Simulation summary

Compound	Case	Functional	Remark	Result
a-InGaZnO4	O atom (bonded to 1 In, 1 Ga and 1 Zn at 1.84 to 2.14 Å), quenched structure 5, no defects	DFT (r2SCAN)	such values missed their lab check; a learned potential made the glass	¹⁷O QCC (C_Q) 3.72 MHz; electric field gradient asymmetry parameter 0.89
OH-terminated amorphous HfO2 (6.7 OH nm⁻²)	reaction C3H9Si* + H2 → C3H10Si + H* at a full inhibitor layer of (dimethylamino)trimethylsilane (bound by SiMe3(NMe2) + H* → SiC3H9* + C2H7N; 2.5 per nm²), supercell area of 1.19 nm²	r2SCAN+rVV10	this method missed its lab check on layers' densities and losses; one patch of a glass that a learned potential made	E_a from the adsorbed state 2.38 eV; E_TS relative to the separated reactants 2.25 eV; reaction energy to the adsorbed products, relative to the separated reactants 0.80 eV; ΔE, separated reactants → separated products 1.31 eV; gaseous product desorption energy 0.51 eV